crystal	symmetry	case	method	remark	¹⁷⁷Hf isotropic hyperfine parameter a<sub>iso</sub> [MHz]	axial part (A∥ − A<sub>iso</sub>)/2 of the ¹⁷⁷Hf hyperfine tensor [MHz]
monoclinic HfO<sub>2</sub>	P2<sub>1</sub>/c	Y dopant on a Hf site adjacent to a W dopant on a Hf site (Y<sub>Hf</sub>–W<sub>Hf</sub>), charge -1, spin 1, about C1 symmetry, nucleus: Hf with 7 O at 2.04 to 2.24 Å, 3.4 Å from the atom with the most spin	DD-PBE0 on HSE06 geometries	hardly checked against measurements for such a metal; the isotropic part lacks core polarization	8.58	0.27
HfZrO4	Pc	N on O's site next to Ti on Hf's site, polar orthorhombic phase, Hf and Zr in alternate (001) planes, charge 0, spin 1/2, on the O site with 2 Hf and 1 Zr at a mean 2.11 Å, about C1 symmetry, nucleus: Hf with 6 O at 2.03 to 2.27 Å and 1 N at 2.26 Å, 2.26 Å from the atom with the most spin	r2SCAN on HSE06 geometries	hardly checked against measurements for such a metal; this charge is never the stable one; the isotropic part lacks core polarization	-16.8	-0.55
hafnon (HfSiO<sub>4</sub>)	-	H interstitial adjacent to a La dopant on a Hf site (H<sub>i</sub>–La<sub>Hf</sub>), charge +2, spin 1, about C1 symmetry, nucleus: Hf with 8 O at 2.03 to 2.30 Å, 2.09 Å from the atom with the most spin	HSE06	the defect's images may have set the spin's place; the isotropic part lacks core polarization	-8.98	-0.31
α-quartz SiO2	P3221	Hf on Si's site next to Zr on Si's site, charge -1, spin 1/2, about C1 symmetry, nucleus: Hf with 4 O at 1.92 to 1.95 Å, part of the defect, 3.06 Å from the atom with the most spin	PBEsol on HSE06 geometries	hardly checked against measurements for such a metal; a lower, rearranged state exists; the isotropic part lacks core polarization	154	14.0